Simulation summary

Calculations on an ordered monolayer of the thiol C12H26S (R-SH → RS* + ½ H2, R = dodecyl) on bare W(110) (3.54 molecules per nm², 1 per cell) with BEEF-vdW on rev-vdW-DF2 geometries (remark: not checked against measurements) yield a reaction energy per molecule (from the uncoated surface and the gas, negative if favourable) of -2.96 eV and a work function of the uncoated surface of 5.05 eV. Calculations on an In atom (bonded to 5 O; to 4 O without the defect; 3.06 Å from the defect) at interstitial H (charge +1; as a hydroxyl; nearest metals In at 2.6 Å, Ga at 2.6 Å, In at 2.8 Å, In at 3.1 Å and In at 3.1 Å) in amorphous InGaZnO_x (In/Ga/Zn molar ratio 3/2/1) with r²SCAN (remark: such values missed their lab check, which had only other elements; a learned potential made the glass; includes a lasting rearrangement of the glass) yield a quadrupole coupling C_Q of ¹¹⁵In of -240 MHz and a field-gradient asymmetry η of 0.50. Calculations on the reaction Ti(HI)(NH)I2* → Ti(NH)I2* + HI* on N/Ti-terminated TiN(100) with r2SCAN+rVV10//rev-vdW-DF2 (remark: this method puts whole depositions too far uphill) yield a reaction energy (each species adsorbed separately) of 0.07 eV. With r2SCAN+rVV10, we obtain for Mg-substituted wurtzite Al0.75Sc0.25N, 6.25% on cation sites, with 2.08% of N sites vacant to compensate (single-domain, fully relaxed Al33Sc12Mg3N47 supercell, one special quasi-random structure) (remark: this method missed its lab check) a piezoelectric constant d33 of 18.3 pm/V, a piezoelectric constant d31 of -6.6 pm/V, a piezoelectric constant d15 of -2.7 pm/V and a piezoelectric constant d33,f of a clamped film (along c) of 11.06 pm/V. With r2SCAN+rVV10//rev-vdW-DF2, we obtain for Al(iPr-amd)I2* → AlI2* + iPr-amd* on Al/Co-terminated CoAl(110) (iPr-amd: N,N'-diisopropylacetamidinate) (remark: this method puts whole depositions too far uphill; an adsorbate has partly split; a bond is so stretched that an adsorbate may be little more than its pieces; the slab's lower magnetic state isn't used) a reaction energy (each species adsorbed separately) of 0.82 eV. Calculations on the etch step (*O)2SiF2 + F(g) → (*O)SiF3 + *O• (F• breaking the Si-O back bond, from the Si side) on a-SiO2 with an areal fluorine density of 4.1×10¹⁴ cm⁻² (site with one Si atom initially bonded to two F (1.56, 1.58 Å) and two O (1.60, 1.61 Å), 1.45 nm² surface cell) with r2SCAN+rVV10 (remark: one patch of a glass that a learned potential made; one site of one small amorphous model; the saddle covers only a later part of the step; the surface is metastable, as it has a lower form) yield a zero-point correction to the activation barrier (from the start of the path) of 0.01 eV and a zero-point correction to the transition-state energy (relative to the separated reactants) of 0.01 eV. Calculations on the Zr_{Ti} defect in cubic strontium titanate with DD-RSH-CAM (remark: this charge state isn't settled) yield a distance from the Zr atom to its nearest neighbour, O (charge +2) of 1.94 Å, a displacement of the Zr atom from the lattice site (charge +2) of 0.21 Å, a distance from the Zr atom to its nearest neighbour, O (charge +1) of 2.04 Å, a displacement of the Zr atom from the lattice site (charge +1) of 0.03 Å, a distance from the Zr atom to its nearest neighbour, O (charge 0) of 2.04 Å and a displacement of the Zr atom from the lattice site (charge 0) of 0.00 Å. With harmonic transition-state theory on optB88-vdW//rev-vdW-DF2, we obtain for the elementary step CH2C* + * → CHC* + H* on θ-CuAl2(001) with Al termination (remark: the same calculation in rev-vdW-DF2 missed its lab check on barriers; the surface itself rearranges) a log10 of the backward rate constant in s⁻¹ (300 °C, per site at unit coverages) of 7.9. With optB88-vdW//rev-vdW-DF2, we obtain for CH3OH on Al-terminated γ-TiAl(110) (remark: the same calculation in rev-vdW-DF2 missed its lab check) an adsorption energy (negative if bound) of -0.74 eV and a formation energy (against CH4(g), H2O(g) and H2(g)) of 0.41 eV. Calculations on MoO2I2 on tetragonal MoSi2(112) with Si termination with rev-vdW-DF2 (remark: the surface itself rearranges; some starts fell apart, so it may be short-lived) yield a zero-point energy change on adsorption of 0.01 eV, a net Bader charge on the adsorbate of -2.78 e, a work function change on adsorption (one adsorbate per 1.24 nm²) of 0.27 eV and a highest harmonic wavenumber of the adsorbate of 665 cm-1. With a collision-limit estimate on ωB97M-V//PBE0-D3(BJ), we obtain for the gas-phase reaction SiF3(hmds) → SiF3 + hmds (hmds: bis(trimethylsilyl)amido) (remark: not checked against measurements) a log10 of an upper bound on the high-pressure rate constant in s⁻¹ (200 °C) of -37.6, a log10 of an upper bound on the high-pressure rate constant in s⁻¹ (300 °C) of -27.4 and a log10 of an upper bound on the high-pressure rate constant in s⁻¹ (400 °C) of -20.3. With HISS, we obtain for oxygen-vacancy–nitrogen complex near the interface of an amorphous HfO2 film on amorphous InGa3Zn2O8 (0.7 Å from interface 1 on the amorphous InGa3Zn2O8 side) (remark: one site in one model; a nearby site is lower; a lower state of another sort isn't counted; a lower structure may be missing; includes a wider rearrangement of the stack; not checked against measurements) a passivation reaction energy (negative if exothermic) exchanging atoms with N2 molecules (Fermi level at mid-gap of amorphous InGa3Zn2O8) of -0.05 eV and a passivation reaction energy (negative if exothermic) from NH3, releasing 3/2 H2 (Fermi level at mid-gap of amorphous InGa3Zn2O8) of 1.18 eV. Calculations on a two-atom system of uncharged Ta and Tl in free space (lowest electronic state found, head-on collision, vs. center-of-mass energy) with scalar-relativistic MP2 (remark: not checked against measurements; lacks spin-orbit coupling, which matters here) yield a distance of closest approach (at 1 eV) of 2.139 Å, a distance of closest approach (at 3 eV) of 2.020 Å, a distance of closest approach (at 10 eV) of 1.814 Å, a distance of closest approach (at 30 eV) of 1.569 Å and a distance of closest approach (at 100 eV) of 1.274 Å. With r²SCAN, we obtain for an In atom (neighbours O at 2.04, 2.07, 2.13 and 2.53 Å; H at 1.84 Å; nearest metal In at 3.22 Å; 1.84 Å from the defect) at an O vacancy holding one H (charge +1; as H on metal; the missing O was bonded to 3 In and 1 Zn; nearest metals In at 2.1 Å, In at 2.2 Å, Zn at 2.4 Å, In at 2.8 Å and In at 3.4 Å) in amorphous InGaZnO_x (In/Ga/Zn molar ratio 10/1/1) (remark: not checked against measurements; a learned potential made the glass; without the cell's charged background, about 0.2 eV higher per unit of positive charge; with the core hole its sign may differ) an initial-state In 1s binding-energy shift (relative to its element's mean in the defect-free film) of 0.29 eV and an initial-state In 1s binding-energy shift (relative to the same atom without the defect) of 0.24 eV. Calculations on a freestanding ZrO2 membrane with (001) faces and 4 cation layers, derived from the monoclinic P21/c polymorph (relaxed in-plane lattice parameters, as-cut surface areas, clean surfaces) with r2SCAN+rVV10 (remark: not checked against measurements; the film left that phase as it relaxed, and what it became depends on the search) yield an effective coordination number in cation layer 1 (counted from the surface, mean of both faces) of 5.1 and an effective coordination number in cation layer 2 (counted from the surface, mean of both faces) of 6.2. With r2SCAN+rVV10, we obtain for polar orthorhombic ZrO2 with Ti substituting for 6.25% of the cations (0% biaxial strain relative to the polar phase's (111) plane, lowest-energy orientation for this phase, one Zr30Ti2O64 SQS cell) a volume per cation site of 33.59 Å³ and a mean in-plane stress (positive if tensile) of -0.3 GPa. Calculations on HCOOH adsorbed on a-Si3N4 slab terminated by NH2 (4.3 nm⁻²) and NH (4.3 nm⁻²) (simulation cell cross-section 1.16 nm²) with transition-state theory on ωB97M-V//r2SCAN+rVV10 (remark: not checked against measurements; one patch of a glass that a learned potential made; the slab has a lower form) yield a Arrhenius activation energy of molecular desorption (250 °C) of 0.84 eV, a log10 of the rate constant of molecular desorption in s⁻¹ (150 °C) of 7.5, a log10 of the rate constant of molecular desorption in s⁻¹ (250 °C) of 9.4, a log10 of the rate constant of molecular desorption in s⁻¹ (350 °C) of 10.7 and a log10 of the rate constant of molecular desorption in s⁻¹ (450 °C) of 11.6. Calculations on Co(CO)3 adsorbed on Si-terminated CoSi2(111) precovered with 2.7 O per nm² (cell cross-section 1.12 nm^2) with rev-vdW-DF2 (remark: the surface itself rearranges) yield a shortest bond from adsorbate Co to surface Si of 2.36 Å, a shortest bond from adsorbate Co to surface Co of 2.62 Å, a longest Co-C bond length within the adsorbate of 1.79 Å and a C-O bond length within the adsorbate of 1.15 Å. Calculations on a two-atom system of uncharged C and Si in free space (lowest state found, referenced to the free atoms) with scalar-relativistic LDA (remark: not checked against measurements) yield an interaction energy (0.07 Å apart) of 10884.3 eV, an interaction energy (0.1 Å apart) of 6460.2 eV, an interaction energy (0.125 Å apart) of 4537.7 eV, an interaction energy (0.15 Å apart) of 3352.3 eV, an interaction energy (0.2 Å apart) of 2033.1 eV and an interaction energy (0.25 Å apart) of 1338.6 eV. With r²SCAN, we obtain for Si substituting for B at an intrinsic stacking fault (ISF) on (111) in cubic BN (boron nitride) (F-43m) (in the q = +1 charge state) a Bader charge of Si (on the site nearest the fault plane) of 3.22 e, a distance from Si to its nearest atom (on the site nearest the fault plane) of 1.685 Å, a Bader charge of Si (far from the fault) of 3.22 e and a distance from Si to its nearest atom (far from the fault) of 1.68 Å. With scalar-relativistic MP2, we obtain for a two-atom system of uncharged C and Cu in free space (lowest state found, referenced to the free atoms) (remark: not checked against measurements) an interaction energy (1.5 Å apart) of -1.485 eV. Calculations on the C_{O} defect in sapphire (alumina) (charge 0, spin 1, about C2 symmetry, nucleus: O with 4 Al at 1.86 to 1.98 Å, 2.74 Å from the atom with the most spin, mean of 2 alike) with HSE yield an isotropic ¹⁷O hyperfine coupling a of -12.0 MHz, an axial ¹⁷O hyperfine coupling b (A∥ = a + 2b) of -3.17 MHz, a quadrupole coupling eQVzz/h of ¹⁷O of 2.26 MHz, a field-gradient asymmetry η of 0.45, a net spin on the atom (in its Voronoi cell) of 0.040 electrons and a net s spin on the atom (in its PAW sphere) of 0.003 electrons. With r2SCAN+rVV10, we obtain for aniline adsorbed on bare Cu(110) surface (simulation cell cross-section 1.08 nm²) a shortest distance from the molecule's N to the surface's Cu of 2.13 Å, a shortest distance from the molecule's C to the surface's Cu of 2.24 Å and a net Bader charge of the adsorbed molecule of -0.05 e. Calculations on a Zn atom (bonded to 4 O at 1.97 to 2.07 Å) in InGaZnO4 quenched into the amorphous state at 3 K ps⁻¹ (defect-free quenched configuration #1) with LAK on r2SCAN geometries (remark: such values missed their lab check; a learned potential made the glass) yield a quadrupole coupling C_Q of ⁶⁷Zn of -16.0 MHz.